DFT results

[r²SCAN with spin–orbit coupling] chalcopyrite AgGaSe2 (remark: The undoped crystal's own electrons and holes change the coefficient by 10 μV/K or more up to 10¹⁸ per cm³ at 900 K, and the second set's often at heavier doping and lower temperature too. Those values hang on the gap, and on giving electrons and holes the same relaxation time. r2SCAN usually makes a gap too narrow. HSE06 gives these bands a gap of 1.37 eV): intrinsic conductivity normalised by the relaxation time τ at 600 K = 0.0015 ×10¹⁸ per Ω m s, intrinsic conductivity normalised by the relaxation time τ at 900 K = 0.042 ×10¹⁸ per Ω m s